Simulation summary

With PBE, we obtain for a (0001) film of FeCo2 (about 12 Å thick ({111} on the underlying cubic axes), with Pt for the outermost Co) a density of states within about 0.2 eV of the Fermi level of 0.751 states/eV per atom, a spin polarisation near the Fermi level of -55.66 % and a largest spin moment on one atom of 2.709 μB.
With PBE, we obtain for the (010) surface of Ti2HfCN2 (space group Immm) (film thickness 4.4 Å) a density of states within about 0.2 eV of the Fermi level of 0.467 states/eV per atom.
Calculations on the (100) surface of CaRuO3 (space group Pnma) (8.3 Å film) with r²SCAN yield a density of states within about 0.2 eV of the Fermi level of 0.201 states/eV per atom, a spin polarisation near the Fermi level of -99.41 % and a largest spin moment on one atom of 1.052 μB.
Calculations on the (001) surface of Sn4Ge3 (space group C2/m) (film thickness 12.3 Å) with PBEsol yield a density of states within about 0.2 eV of the Fermi level of 0.428 states/eV per atom.
With r²SCAN, we obtain for the (001) surface of rutile-type RuO2 (film thickness 4.6 Å) a density of states within about 0.2 eV of the Fermi level of 0.537 states/eV per atom.
With PBEsol, we obtain for the (001) surface of Ta2TiC3 (space group Immm) (film thickness 14.0 Å) a density of states within about 0.2 eV of the Fermi level of 0.322 states/eV per atom.
Calculations on the (100) surface of Cu3Se2 (space group P-421m) (6.2 Å film) with vdW-DF2 yield a density of states within about 0.2 eV of the Fermi level of 0.749 states/eV per atom.
Calculations on the (11-20) surface of CoZnTe2 (space group R3m) (film thickness 6.2 Å) with PBEsol yield a density of states within about 0.2 eV of the Fermi level of 0.890 states/eV per atom, a spin polarisation near the Fermi level of -11.07 % and a largest spin moment on one atom of 1.595 μB.